Simulation summary

When intermetallic Mg2RhGa (#225) is calculated with PBEsol, the crystal density is 5.79 g/cm3 and the density of states at the Fermi energy is 0.41 per eV per atom. We ran r2SCAN+rVV10 on 2H-MoTe2 (P63/mmc) and found that its crystal density is 7.57 g/cm3, its ΔE vs. competing phases is -79 meV/atom and its atomization energy per atom is 3.98 eV per atom. When it is measured, the density is 7.7 g/cm³ (hexagonal, 298 K) and the cohesive energy is 4.05 eV per atom (heats of formation). We ran r2SCAN on Sr4Re7O28Cl (#3) and found that its crystal density is 4.07 g/cm3, its ΔE vs. competing phases is 21 meV/atom and its atomization energy per atom is 5.72 eV per atom. We ran r2SCAN+rVV10 on intermetallic Mg2PdIn2 (#139) and found that its crystal density is 6.35 g/cm3, its ΔE vs. competing phases is 35 meV/atom, its atomization energy per atom is 3.03 eV per atom and its density of states at the Fermi energy is 0.31 per eV per atom. When rock-salt CsBr (Fm-3m) is calculated with r2SCAN+rVV10, the crystal density is 3.75 g/cm3, the ΔE vs. competing phases is 42 meV/atom and the atomization energy per atom is 3.15 eV per atom. In experiments on CsBr (CsCl type, Pm-3m), the density is 4.43 g/cm³. In experiments on CsBr (Pm-3m), the cohesive energy is 143.4 kcal/mol (298 K). When Y2Cu2Al (Cmmm) is calculated with r2SCAN, the crystal density is 5.45 g/cm3, the ΔE vs. competing phases is 29 meV/atom, the atomization energy per atom is 4.28 eV per atom and the density of states at the Fermi energy is 0.57 per eV per atom. We ran r2SCAN+rVV10 on Cs3Cd2I2Br5 (#139) and found that its crystal density is 4.72 g/cm3, its ΔE vs. competing phases is 3 meV/atom and its atomization energy per atom is 2.78 eV per atom. We ran r2SCAN+rVV10 on PaTe (protactinium telluride) (#221) and found that its crystal density is 11.18 g/cm3, its ΔE vs. competing phases is 36 meV/atom, its atomization energy per atom is 5.39 eV per atom and its density of states at the Fermi energy is 0.68 per eV per atom.